LAK on r2SCAN geometries gives an In atom (bonded to 5 O at 2.05 to 2.43 Å) in amorphous InGaZnO4 of low density (5.53 g/cm³) (defect-free, quenched sample 4) (remark: such values missed their lab check, which had only other elements; a learned potential made the glass) a quadrupole coupling constant C_Q of ¹¹⁵In of -205 MHz.
r²SCAN gives an In atom (bonded to 6 O; 3.82 Å from the defect) at interstitial H (charge -1; as a hydroxyl; nearest metals In at 2.4 Å, In at 2.5 Å, In at 2.6 Å, In at 2.8 Å and In at 3.1 Å) in In2O3 in the amorphous phase (remark: such values missed their lab check, which had only other elements; a learned potential made the glass; the structure isn't a minimum in HSE06; metals trap two of the electrons, and in HSE06 such forms are almost never as stable as charge +1; includes a lasting rearrangement of the glass) a quadrupole coupling constant C_Q of ¹¹⁵In of 174 MHz and an asymmetry parameter of the nuclear quadrupole interaction of 0.72.
r²SCAN gives an In atom (bonded to 4 O and 1 H; to 5 O without the defect; 2.16 Å from the defect) at an O vacancy holding one H (charge +1; as H on metal; the missing O was bonded to 2 In and 1 Ga; nearest metals Ga at 1.8 Å, In at 2.2 Å, In at 2.4 Å, Ga at 3.4 Å and Zn at 3.5 Å) in amorphous multicomponent oxide with In, Ga and Zn cations in a mole ratio of 3:1:2 (remark: such values missed their lab check, which had only other elements; a learned potential made the glass; the sign means little, as η is near 1) a quadrupole coupling constant C_Q of ¹¹⁵In of 133 MHz and an asymmetry parameter of the nuclear quadrupole interaction of 0.92.
HSE06 on r2SCAN geometries gives an In atom (bonded to 5 O; 3.48 Å from the defect) at interstitial H (charge +1; as a hydroxyl; nearest metals Ga at 2.4 Å, In at 2.7 Å, In at 2.8 Å, Ga at 2.9 Å and Zn at 3.0 Å) in amorphous multicomponent oxide with In, Ga and Zn cations in a mole ratio of 2:1:1 (remark: such values missed their lab check, which had only other elements; a learned potential made the glass) a quadrupole coupling constant C_Q of ¹¹⁵In of 267 MHz.